Calculated properties

[GFN1-xTB (tight binding)] Al4As3Sb [R3m], -1% uniaxial strain along [0001]: elastic strain energy = 0.643 meV/atom, applied uniaxial stress (σ > 0 for tension) = -0.920 GPa
[PET-OMAD-S+D3(BJ) (machine-learned potential)] In4AlP4As [R3m, No. 160], biaxially strained by +2% in the (11-20) plane: elastic strain energy = 7.885 meV/atom, average of the two in-plane principal stresses (tension taken as positive) = 2.554 GPa